Computed values

We ran rev-vdW-DF2//r2SCAN+rVV10 on the reaction O-H* + Hf(NMe2)4 → O-Hf(NMe2)3* + HNMe2 (Hf(NMe2)4 = tetrakis(dimethylamido)hafnium) at a full inhibitor layer of bis(dimethylamino)dimethylsilane (bound by SiMe2(NMe2)2 + H* → SiC4H12N* + C2H7N; 1.7 per nm²) on a-HfO$_2$ with a surface OH coverage of 6.7 per nm² (slab cell with a surface area of 1.19 nm²) (remark: not checked against measurements; includes a rearrangement of the surface; one patch of a glass that a learned potential made) and found that its reaction energy to the adsorbed products, relative to the separated reactants is -0.71 eV and its reaction energy from the separated reactants to the separated products is -0.21 eV.

We ran rev-vdW-DF2//r2SCAN+rVV10 on the reaction HfCl4 → HfCl3* + Cl* at a full inhibitor layer of thiophene (bound by thiophene → C4H4S*; 2.7 per nm²) on W (110), bare (slab cell with a surface area of 1.48 nm²) (remark: not checked against measurements; from a constrained structure, not a true saddle) and found that its TS energy relative to separated reactants is -0.37 eV, its transition-state energy relative to the adsorbed state is 0.27 eV and its transition-state energy difference between the inhibited and uninhibited surfaces (inhibited − uninhibited, each at its best site) is 2.25 eV.

When the point defect In$_{Si}$ in zinc-blende GeSi is calculated with DD-RSH-CAM, the In–Ge nearest-neighbour bond length for charge 0 is 2.53 Å and the displacement of In from the lattice site in charge state 0 is 0.02 Å.

We ran transition-state theory on r2SCAN+rVV10 on the reaction N-Hf(NH2)2(NEtMe)* + NH3 → N-Hf(NH2)3* + HNEtMe (co-reactant's ligand exchange; following N-H* + Hf(NEtMe)4 → N-Hf(NEtMe)3* + HNEtMe and then N-Hf(NEtMe)3* + NH3 → N-Hf(NH2)(NEtMe)2* + HNEtMe and then N-Hf(NH2)(NEtMe)2* + NH3 → N-Hf(NH2)2(NEtMe)* + HNEtMe; the grafted Hf is bonded to one NH and one NH2 of the surface) on β-Si3N4(0001) with 6.0 NH2 and 6.0 NH per nm² (1.50 nm² cell) (remark: this method missed its lab check on barriers) and found that its common logarithm of the barrier-crossing frequency per free site, in s⁻¹, from the gas at 1 Torr and 100 °C is -0.1, its common logarithm of the barrier-crossing frequency per free site, in s⁻¹, from the gas at 1 Torr and 200 °C is 0.4, its common logarithm of the barrier-crossing frequency per free site, in s⁻¹, from the gas at 1 Torr and 300 °C is 0.7, its common logarithm of the barrier-crossing frequency per free site, in s⁻¹, from the gas at 1 Torr and 400 °C is 1.0, its lg(k/s⁻¹), adsorbed state → TS, at 100 °C is 3.3 and its lg(k/s⁻¹), adsorbed state → TS, at 200 °C is 5.3.

When the reaction GeH3SiH3(g) → GeH2SiH3* + H* (dissociative adsorption) at two bonded surface atoms (bare Si and bare Si) on otherwise saturated H/Si(110) surface (lateral cell size 1.25 nm²) is calculated with rev-vdW-DF2//r2SCAN+rVV10 (remark: r2SCAN+rVV10 missed its lab check on barriers), the barrier height ΔE‡ referenced to the adsorbed reactant state is 0.38 eV, the E$_{TS}$ relative to the separated reactants is -0.16 eV, the ΔE‡_rev is 2.22 eV and the maximum cumulative rise in energy from any state to a later one on the reaction profile, net of any dips is 0.38 eV.

When the SiF$_3$⁺ + GeH$_3$ + 2e⁻ channel in electron ionization of gas-phase Si(GeH$_3$)F$_3$ is calculated with ωB97M-V//ωB97X-D3(BJ) (remark: not checked against measurements), the E$_{th}$ (thermochemical, 0 K) is 12.42 eV.

When the point defect Sr$_{Al}$ in sapphire (alumina) (q = -1, Sr relaxed off-site, no electron–phonon scattering, defect density 1e20 cm⁻³) is calculated with HSE06 (partly with r2SCAN force constants) + T-matrix and Boltzmann transport (remark: the same calculation in r2SCAN missed its lab check on dopants that give free carriers; the defect's scattering is probably a little low), the in-plane (⊥ c) lattice thermal conductivity at 300 K is 26.3 W/m-K and the c-axis lattice thermal conductivity κ$_L$ at 300 K is 26.9 W/m-K.

When the gas-phase reaction SnCl3(NiPr2) → SnCl3(NHiPr) + propene is calculated with r2SCAN-D4//PBE0-D3(BJ) (remark: not checked against measurements), the Δ‡H at 298 K (one step) is 231.7 kJ mol⁻¹.